{"compound": "rock-salt LiCl", "space_group": "Fm-3m", "method": "DFT (PBEsol)", "calculated band gap [eV]": 6.3, "experiment": "band gap = 9.3 eV (NaCl structure)"}
{"compound": "galena (lead sulfide)", "system": "S_i⁰ center, supercell of 32 atoms, under sulfur-rich conditions", "method": "DFT (PBE)", "remark": "doubtful: it includes the strain energy of another functional's geometry", "formation energy [eV]": 2.4}